Computed values

r²SCAN+rVV10 predicts that the rubidium mercury uranium selenide Rb₂HgU₃Se₈ (P1) has a mean Bader atomic volume of rubidium of 29.3 Å^3, a mean Bader atomic volume of mercury of 40.9 Å^3, a mean Bader atomic volume of uranium of 20.3 Å^3 and a mean Bader atomic volume of selenium of 38.0 Å^3.
r²SCAN gives the Y-Ni-Rh compound Y₃NiRh₂ (P-3m1) an average volume per atom of 19.7 Å³ per atom.